r²SCAN predicts that CuMg<sub>2</sub> (Fddd) has a plasma energy ħω_p along a of 6.3 eV, a plasma energy ħω_p in the b direction of 5.6 eV and a plasma energy along the c axis of 5.2 eV.